DFT results

r2SCAN meta-GGA predicts that CsRbCd2Bi2 in No. 99 has an elastic constant C33 of 22.43 GPa, an elastic constant C44 of 4.90 GPa, a Poisson's ratio (Hill average) of 0.292, a longitudinal speed of sound in a polycrystal of 2.136 km/s, a transverse speed of sound in a polycrystal of 1.157 km/s and an elastic Debye temperature of 114.2 K.

r2SCAN meta-GGA gives MgZrPd2 in P63/mmc an elastic constant C33 of 207.2 GPa, an elastic constant C44 of 31.09 GPa, a Poisson's ratio (Hill average) of 0.364, a longitudinal speed of sound in a polycrystal of 4.853 km/s, a transverse speed of sound in a polycrystal of 2.243 km/s and an elastic Debye temperature of 287.7 K.

DFT-LDA predicts that PdHgIn4 in No. 123 has an elastic constant C33 of 86.86 GPa, an elastic constant C44 of 25.10 GPa, a Poisson's ratio (Hill average) of 0.365, a longitudinal speed of sound in a polycrystal of 3.274 km/s, a transverse speed of sound in a polycrystal of 1.511 km/s and an elastic Debye temperature of 178.6 K.

HSE06 hybrid DFT gives Ti2Ir3CuSi4 in No. 115 an elastic constant C33 of 357.0 GPa, an elastic constant C44 of 58.47 GPa and a Poisson's ratio (Hill average) of 0.360.

HSE06 hybrid DFT predicts that K2HgSiSe4 in No. 121 (lattice fixed to that of K2HgGeSe4) has an elastic constant C33 of 73.73 GPa, an elastic constant C44 of 5.76 GPa, a Poisson's ratio (Hill average) of 0.288, a longitudinal speed of sound in a polycrystal of 2.730 km/s, a transverse speed of sound in a polycrystal of 1.489 km/s and an elastic Debye temperature of 161.7 K.

rev-vdW-DF2 gives ordered WS0.5Se1.5 in No. 156 an elastic constant C33 of 50.72 GPa, an elastic constant C44 of 17.53 GPa and a Poisson's ratio (Hill average) of 0.201.

N12 gives KTlI2 in R-3m an elastic constant C33 of 16.94 GPa, an elastic constant C44 of 9.43 GPa, a Poisson's ratio (Hill average) of 0.294, a longitudinal speed of sound in a polycrystal of 2.078 km/s, a transverse speed of sound in a polycrystal of 1.122 km/s and an elastic Debye temperature of 105.1 K.

r²SCAN+D3(BJ) gives Y2CI2 in No. 164 an elastic constant C33 of 43.28 GPa, an elastic constant C44 of 8.58 GPa and a Poisson's ratio (Hill average) of 0.255.

r2SCAN meta-GGA gives MgIr2Sn2 in P-3m1 an elastic constant C33 of 293.6 GPa, an elastic constant C44 of 55.41 GPa, a Poisson's ratio (Hill average) of 0.316, a longitudinal speed of sound in a polycrystal of 4.375 km/s, a transverse speed of sound in a polycrystal of 2.268 km/s and an elastic Debye temperature of 284.2 K.

r2SCAN meta-GGA predicts that TaCo in No. 123 (lattice fixed to that of TaPd) has an elastic constant C33 of -153.8 GPa, an elastic constant C44 of 35.00 GPa and a largest spin moment on one atom of 1.645 μB.

HSE06 hybrid DFT gives NbPt2Al5 in No. 139 an elastic constant C33 of 242.0 GPa, an elastic constant C44 of 86.42 GPa, a Poisson's ratio (Hill average) of 0.290, a longitudinal speed of sound in a polycrystal of 5.318 km/s, a transverse speed of sound in a polycrystal of 2.894 km/s and an elastic Debye temperature of 387.1 K.

vdW-DF2 predicts that SrScPt2Ga2 in No. 164 has an elastic constant C33 of 79.71 GPa, an elastic constant C44 of 17.24 GPa, a Poisson's ratio (Hill average) of 0.364, a longitudinal speed of sound in a polycrystal of 3.450 km/s, a transverse speed of sound in a polycrystal of 1.596 km/s and an elastic Debye temperature of 189.5 K.